Calculated properties

| crystal | symmetry | system | functional | remark | result | observed |
|---|---|---|---|---|---|---|
| ordered Zr$_{0.5}$Ti$_{0.5}$O$_{2}$ | Pmn2$_{1}$ | ε$_{biax}$ = -1% in the (001) plane | DFT (PBE) | - | volume per atom 11.8 Å3/atom | - |
| ordered SrZr$_{0.5}$Ti$_{0.5}$O$_{3}$ | P4/mmm | - | AM05 | - | theoretical minimum direct band gap 2.415 eV | - |
| NbMo | Cmmm | - | PET-OMat-S (machine-learned potential) | - | energy relative to the P2/m phase -5.41 meV/atom | - |
| HfZrSnS6 | P3m1 | -2% biaxial strain in the (0001) plane | PET-OMAD-S+D3(BJ) (machine-learned potential) | - | volume per atom 20.0 Å3/atom | - |
| Zn$_{2}$As$_{3}$I | C2/c | - | HSE06@PBE | - | theoretical minimum direct band gap 1.860 eV | - |
| PdNi$_{2}$ | C2/c | ε$_{biax}$ = -0.8% in the (010) plane | EAM (force field) | - | volume per atom 12.3 Å3/atom | - |
| TiSi | Cmmm | ε$_{biax}$ = -1% in the (010) plane | MACE-MPA-0 (machine-learned potential) | - | volume per atom 14.4 Å3/atom | - |
| Hg$_{3}$SeTe$_{2}$ | I$\bar{4}$m2 | in the unit cell of Cd$_{3}$SeTe$_{2}$ | DFT (PBEsol) | - | average nearest-neighbor distance ⟨d$_{NN}$⟩ 2.736 Å; mean distance d$_{avg}$ of the 4 nearest atoms from the Hg site 2.755 Å | - |
| ordered PbZr$_{0.5}$Ti$_{0.5}$O$_{3}$ | P4/mmm | at 5 gigapascals | hybrid DFT (HSE06) | - | theoretical minimum direct band gap 3.324 eV | - |
| K$_{2}$PtC$_{2}$ | P$\bar{3}$m1 | - | optB88-vdW | - | lowest ω$_{opt}$(Γ) (< 0 if imaginary) 57.72 cm^-1 | - |
| Na$_{2}$MgSn | P6$_{3}$/mmc | +1% [0001] uniaxial strain | WC | - | strain energy 0.339 meV/atom; uniaxial stress σ (positive in tension) 0.378 GPa | - |
| NaS | Pm$\bar{3}$m | - | DFT (PBE) | - | calculated density 2.322 g/cm^3; average nearest-neighbor distance ⟨d$_{NN}$⟩ 2.946 Å; a 3.402 Å; minimum distance from Na to any other atom 2.946 Å | NaS (α, Na2O2 type, P-62m): density = 2.01 g/cm³ |
| AuAg$_{7}$InPb | Pm | - | DFT (PBEsol) | - | electronic DOS in a window of about ±0.2 eV centered on the Fermi energy 0.302 states/eV per atom | - |
| CoAuB$_{2}$ | Amm2 | - | MACE-MPA-0 (machine-learned potential) | without LO-TO splitting | top zone-centre optical mode 698 cm^-1 | - |
| Ag2CuSn | P3m1 | at 20 GPa | PET-MAD-S 1.6 (machine-learned potential) | - | volume per atom 15.4 Å3/atom | - |
| Al | - | - | EAM (force field) | - | Hill shear modulus 25.67 GPa; aggregate Young's modulus Y (VRH) 69.10 GPa; elastic constant C$_{11}$ 104.6 GPa; elastic constant C$_{12}$ 59.97 GPa; elastic constant C$_{44}$ 28.17 GPa | shear modulus = 26 GPa (fcc), Young's modulus = 70 GPa (thin rod), C11 = 107.3 GPa (fcc, single crystal), C12 = 60.7 GPa (300 K), C44 = 28 GPa (single crystal, 300 K) |
| Se | Pmma | ε$_{biax}$ = -0.75% in the (010) plane | DFT (PBEsol) | doubtful | strain energy 1.242 meV/atom | - |
| ordered In$_{0.75}$Al$_{0.25}$Sb$_{0.5}$P$_{0.5}$ | Amm2 | - | DFT (r2SCAN) | - | theoretical minimum direct band gap 0.249 eV | - |
| ordered Ba$_{0.5}$Ca$_{0.5}$O | R$\bar{3}$m | - | PBE+D3(BJ) | - | electronic DOS in a window of about ±0.2 eV centered on the Fermi energy 0.344 states/eV per atom; mean Fermi speed 1.616 10⁵ m/s | - |
| NbRu$_{2}$Al | P4/mmm | - | DFT (PBEsol) | doubtful: it includes the strain energy of another functional's geometry | E$_{form}$ -0.55 eV atom⁻¹ | - |
| HfTiO4 | P-4m2 | at 6 GPa | DFT (r2SCAN) | - | ΔV/V$_{0}$ -2.943 % | - |
| In$_{2}$Ga$_{4}$AlP$_{7}$ | Imm2 | - | DFT (r2SCAN) | doubtful: it includes the strain energy of another functional's geometry | E$_{form}$ -0.49 eV atom⁻¹ | - |
| HfTi$_{2}$NbN$_{4}$ | P2/m | - | LAK | - | theoretical band-gap energy 0.00 eV | - |
| KNaTe | Pnma | - | HSE06@PBE | - | theoretical band-gap energy 2.85 eV | - |
| IrPt | C2/m | at 8 gigapascals | DFT (r2SCAN) | - | electronic DOS in a window of about ±0.2 eV centered on the Fermi energy 1.185 states/eV per atom; mean Fermi speed 4.141 10⁵ m/s | - |
| chalcopyrite CuTlSe$_{2}$ | - | ε$_{biax}$ = +1.5% in the (001) plane | DFT (PBEsol) | - | perpendicular strain ε$_{⊥}$ along the (001) normal -2.049 % | - |
| ordered Hf$_{0.5}$Zr$_{0.5}$O$_{2}$ | Pmmn | ε$_{biax}$ = -0.75% in the (001) plane | DFT (PBEsol) | - | volume per atom 10.8 Å3/atom | - |
| BiSbTe$_{2}$ | P3m1 | ε$_{biax}$ = -1.2% in the (0001) plane | PBE+D3(BJ) | - | lowest ω$_{opt}$(Γ) (< 0 if imaginary) 21.49 cm^-1 | - |
| IrAgCu$_{2}$ | Pmm2 | - | DFT (PBEsol) | - | calculated density 13.02 g/cm^3; average nearest-neighbor distance ⟨d$_{NN}$⟩ 2.607 Å; a 2.669 Å; unit cell dimension b 4.278 Å; c-axis length 4.771 Å; mean distance d$_{avg}$ of the 12 nearest atoms from the Ir site 2.664 Å | - |
| Sc$_{5}$N$_{4}$P | C2/m | - | SCAN | - | electronic DOS in a window of about ±0.2 eV centered on the Fermi energy 0.100 states/eV per atom | - |
| In2Ga2SeTe3 | Fmm2 | at 1.5 GPa | DFT (PBE) | - | distance from gallium to the furthest atom in its first coordination sphere 2.678 Å; ΔV/V$_{0}$ -6.100 % | - |
| Hf3Mo2CrN6 | P3m1 | - | SevenNet-l3i5 (machine-learned potential) | not the ground state | bulk elastic modulus 238 GPa | - |